Q: What does DFT-r2SCAN give for Cr₈NiMg₃O₁₆ (Cm, monoclinic)?
A: The magnetization M is 0.07 μB/atom.

Task: estimate the HSE06@PBE result for jadeite (AlNaSi₂O₆) (+1.5% biaxial strain in (001), no Poisson relaxation).
Answer: calculated Eg (direct) 7.164 eV

Q: What does DFT (LDA) give for SnGeSeTe (Pmn21)?
A: The cell volume per atom is 25.9 Å³/atom.

Q: What does DFT-PBE give for Al₂InScN₄ (P2/m, monoclinic) (remark: doubtful)?
A: The CBM effective mass is 0.55 m_e.